DFT results

Cr8Re (I4/mmm)
functional: DFT-r2SCAN
remark: with spin-orbit coupling
energy above competing phases: 43 meV/atom

InNaCl3 (R3)
functional: phonons at Γ and the response to a field (r2SCAN)
static permittivity, as AMSET was given it: 9.3
polar phonon's effective energy: 21 meV

RhSi2 (Fm-3m)
functional: DFT-r2SCAN
volume: 15.0 Å³ per atom

zinc-blende ZnS (F-43m)
functional: DFT-r2SCAN
lattice thermal conductivity along a at 300 K by the Boltzmann equation in r2SCAN: 36.06 W/(m K)
lattice thermal conductivity along b at 300 K by the Boltzmann equation in r2SCAN: 36.06 W/(m K)
lattice thermal conductivity along c at 300 K by the Boltzmann equation in r2SCAN: 36.06 W/(m K)
free path beyond which half of the heat is carried at 300 K by the Boltzmann equation in r2SCAN: 289.8 nm
mean lattice thermal conductivity with one isotope of each element at 300 K by the Boltzmann equation in r2SCAN: 40.58 W/(m K)
share of the heat-carrying phonons' scattering that is by four-phonon collisions at 300 K by the Boltzmann equation in r2SCAN: 18.6 %
lab value: thermal conductivity 27.2 W/(m K) (298 K, multispectral-grade CVD), thermal conductivity 0.264 W/(cm K), or 26.4 W/(m K) (zincblende, 273 K)

In2CuAsTe2 (I-4m2)
functional: Boltzmann equation in r2SCAN
share of the lattice thermal conductivity that is tunnelling between modes at 300 K by the Boltzmann equation in r2SCAN: 0.78 %
mean width of the phonons, as a share of their frequency, at 300 K by the Boltzmann equation in r2SCAN: 1.25 %

InLiK2As2 (Cmce)
functional: DFT-r2SCAN
density: 3.61 g/cm³
energy above competing phases: -73 meV/atom
cohesive energy: 2.63 eV/atom

GaSiP (Imm2)
functional: r2SCAN+rVV10
density: 3.55 g/cm³
energy above competing phases: 43 meV/atom
cohesive energy: 4.10 eV/atom

hafnium(IV) nitride (Hf3N4) (Fd-3m), (100) face
functional: DFT-r2SCAN
surface energy: 1.35 J/m²

Y3Sr2Te6 (C2/m)
functional: r2SCAN+rVV10
volume: 34.7 Å³ per atom

ordered Cd0.6Zn0.4Te0.2Se0.8 (Imm2)
functional: at 0 K, r2SCAN+rVV10
largest clamped Pockels coefficient r: 4.07 pm/V
clamped n³r in the best direction: 74.0 pm/V
largest clamped n³r over the permittivity along the field: 7.25 pm/V

NiCuS2 (Cmc2_1)
functional: r2SCAN+rVV10
net magnetic moment: 0.00 μB per atom

V-phase AlSc2Si2
functional: r2SCAN+rVV10
net magnetic moment: 0.00 μB per atom

half-Heusler RhScTe
functional: strained cells' levels (r2SCAN, without spin-orbit coupling)
electrons' deformation potential: 2.1 eV

HfVO4 (P2/c), temperature: 300
functional: r2SCAN+U
remark: without scattering by spins
lattice thermal conductivity in its best direction at 300 K by the Boltzmann equation in r2SCAN+U: 9.68 W/(m K)
mean lattice thermal conductivity with one isotope of each element at 300 K by the Boltzmann equation in r2SCAN+U: 8.29 W/(m K)
lattice thermal conductivity along a at 300 K by the Boltzmann equation in r2SCAN+U: 9.53 W/(m K)
lattice thermal conductivity along b at 300 K by the Boltzmann equation in r2SCAN+U: 6.02 W/(m K)
lattice thermal conductivity along c at 300 K by the Boltzmann equation in r2SCAN+U: 9.21 W/(m K)

CsTe4 (P21/c)
functional: DFT-r2SCAN
lattice thermal conductivity in its best direction at 300 K by the Boltzmann equation in r2SCAN: 0.38 W/(m K)

germanium (Ge)
functional: DFT-r2SCAN
shear modulus: 55 GPa
Young's modulus: 132 GPa
lab value: shear modulus 55 GPa (polycrystal, 298 K), Young's modulus 128 GPa

UNa2TeO7 (Ama2)
functional: strained cells' levels (r2SCAN, without spin-orbit coupling)
electrons' deformation potential: 1.1 eV

ordered Ba0.75Sr0.25MoO4 (P1)
functional: AMSET without the carriers' screening of phonons (r2SCAN's bands fitted to HSE06's, with spin-orbit coupling)
mobility of electrons at 900 K by AMSET: 0.0 cm²/(V s)
peak power factor with electrons at 900 K by AMSET: 0.4 μW/(cm K²)
Seebeck coefficient with 10¹⁹ electrons per cm³ at 900 K by AMSET: -579 μV/K
peak figure of merit with electrons at 900 K for an assumed lattice: 0.03
mobility of electrons at 900 K by AMSET along the second-best axis: 0.0 cm²/(V s)
rate at which polar phonons scatter electrons in the pure crystal at 900 K: 2015.7 per ps

Mg2Ge3O8 (C2/m)
functional: derived from AMSET without the carriers' screening of phonons (r2SCAN's bands fitted to HSE06's, with spin-orbit coupling), and from the phonons' Boltzmann equation (r2SCAN)
peak figure of merit with electrons at 900 K for the lattice scaled from 300 K: 0.0301

gallium nitride (GaN)
functional: r2SCAN with the gap of HSE06, with independent particles
film's extinction coefficient k at 193 nm: 0.39
film's refractive index n at 193 nm: 2.83

CdCa2Sb2 (Pnma), (100) face
functional: r2SCAN+rVV10
ionization potential: 3.28 eV

Na2Ni3O5 (P-1), temperature: 300, mass of: Na, mass: 92.0
functional: Boltzmann equation in r2SCAN+U, with Na's mass set to 92
remark: without scattering by spins
mean lattice thermal conductivity at 300 K by the Boltzmann equation in r2SCAN+U, with one element's mass changed: 7.34 W/(m K)
lattice thermal conductivity in its best direction at 300 K by the Boltzmann equation in r2SCAN+U, with one element's mass changed: 8.83 W/(m K)
lattice thermal conductivity in its worst direction at 300 K by the Boltzmann equation in r2SCAN+U, with one element's mass changed: 6.12 W/(m K)
ratio of the best direction's lattice thermal conductivity to the worst's at 300 K by the Boltzmann equation in r2SCAN+U, with one element's mass changed: 1.44
mean lattice thermal conductivity with one isotope of each element at 300 K by the Boltzmann equation in r2SCAN+U, with one element's mass changed: 7.39 W/(m K)
lattice thermal conductivity along a at 300 K by the Boltzmann equation in r2SCAN+U, with one element's mass changed: 8.38 W/(m K)

VAl2O5 (Cmcm)
functional: r2SCAN+U
lowest optical vibration: 137 cm⁻¹

Sb3AsTe6 (Cm)
functional: r2SCAN+D4 with independent particles and HSE06's gap, at long wavelengths
long-wave birefringence by independent particles: 0.860
long-wave refractive index by independent particles: 6.20